ωB97M-V//r2SCAN+rVV10 gives Hf(OiPr)4 adsorbed on dried amorphous SiO2, with strained, exposed Si and 1.4 free OH per nm² (coverage 0.34 per nm², intact) (remark: the same calculation in r2SCAN+rVV10 missed its lab check; one small patch, and a learned potential made the glass; counts from the monomer, though the vapour can be largely dimers; the surface is metastable, as it has a lower form; at best metastable, as a reacted form is lower in r2SCAN+rVV10) an adsorption energy (negative if bound) of -3.60 eV.